Within vdW-DF2, Ru(0001) with adsorbed CO$_{2}$ and no other surface species or termination layer (adsorbed as the whole molecule, 0.99 per square nanometre) is found to have a shortest interfacial C-Ru bond, adsorbate C to substrate Ru of 2.15 angstrom.